{"formula": "clean (100) surface of germanium with p(2×2) ordering of buckled dimers", "case": "Pt atom (bonded to 4 C, and to 2 Ge of the surface) of intact adsorbed Pt(MeCp)Me3, coverage 0.78 × 10¹⁴ cm⁻²", "xc": "r2SCAN+rVV10", "remark": "partly dissociated, with a bond stretched by over 18%; at best metastable, as a reacted form is lower", "minimum Pt–C bond length [Å]": 2.06, "Pt-C bond length (max) [Å]": 2.49, "shortest Pt–Ge_surf bond distance [Å]": 2.62, "maximum bond length r_max(Pt–Ge_surf) [Å]": 2.64, "height above the topmost non-hydrogen atom of the adsorbate-free surface [Å]": 1.7}
{"formula": "bare Si0.5Ge0.5(100) slab with surface dimers buckled in a p(2 × 2) pattern", "case": "Pt atom (in C8H13Pt; bonded to 3 C, and to Ge of the surface) of reacted Pt(MeCp)Me3 (split into C8H13Pt (on Ge and Si) and CH3 (on Si)), coverage 0.82 × 10¹⁴ cm⁻²", "xc": "r2SCAN+rVV10", "remark": "one random arrangement of the alloy; other products may be lower", "minimum Pt–C bond length [Å]": 2.01, "Pt-C bond length (max) [Å]": 2.29, "bond length between adsorbate Pt and surface Ge [Å]": 2.41, "height above the topmost non-hydrogen atom of the adsorbate-free surface [Å]": 1.6}